Calculated properties

Ag2CdO4 in I41/a / LAK (remark: doubtful) / directionally averaged hole effective mass (harmonic mean): 2.107 m_0
SrLaAsS in R3m / HLE17 / directionally averaged hole effective mass (harmonic mean): 1.052 m_0